{"compound": "ordered Al0.5Ga0.5As", "space_group": "F-43m", "method": "PET-OMat-S (machine-learned potential)", "relative energy E_rel (reference: P-4m2 ordering) [meV/atom]": -0.588}
{"compound": "CuPt-ordered Ga2PAs", "space_group": "R3m", "method": "GFN1-xTB (tight binding)", "relative energy E_rel (reference: P-4m2 ordering) [meV/atom]": 3.199}
{"compound": "CuPt-ordered In0.5Ga0.5Sb", "space_group": "R3m", "method": "PET-OMAD-S+D3(BJ) (machine-learned potential)", "relative energy E_rel (reference: P-4m2 ordering) [meV/atom]": 6.798}
{"compound": "ordered Ga0.5Al0.5Sb", "space_group": "F-43m", "method": "DFT (LDA)", "relative energy E_rel (reference: P-4m2 ordering) [meV/atom]": -0.781}
{"compound": "ordered Hf0.25Zr0.75O2", "space_group": "I-42m", "method": "MACE-MPA-0 (machine-learned potential)", "relative energy E_rel (reference: P-4m2 ordering) [meV/atom]": -0.806}
{"compound": "ordered Cd0.5Zn0.5S", "space_group": "P-4m2", "system": "P222-type ordering", "method": "Stillinger-Weber (force field)", "relative energy E_rel (reference: P-4m2 ordering) [meV/atom]": 0.000}
{"compound": "ordered AlAs0.5Sb0.5", "space_group": "R3m", "method": "MACE-MPA-0 (machine-learned potential)", "relative energy E_rel (reference: P-4m2 ordering) [meV/atom]": 0.807}
{"compound": "LiAlI4", "space_group": "P21/m", "method": "PBE+D3(BJ)", "relative energy E_rel (reference: P-4m2 ordering) [meV/atom]": -156.3}